At the r2SCAN meta-GGA level, missing O atom with Se added, near the boundary of amorphous SiO$_2$ on amorphous InGaZnO$_4$ (model 2) (z = 0.5 Å into amorphous InGaZnO$_4$, with z = 0 at interface 1) (remark: one site in one model; includes a wider rearrangement of the stack; a lower structure may be missing; not checked against measurements) shows a binding energy (positive if bound) relative to a free Se atom (charge +2 before and after) of 2.34 eV, a binding energy (positive if bound) relative to a free Se atom (Fermi level at the VBM of amorphous InGaZnO4) of 2.34 eV, a binding energy (positive if bound) relative to a free Se atom (Fermi level at mid-gap of amorphous InGaZnO4) of 2.34 eV and a binding energy (positive if bound) relative to a free Se atom (Fermi level at the CBM of amorphous InGaZnO4) of 3.83 eV.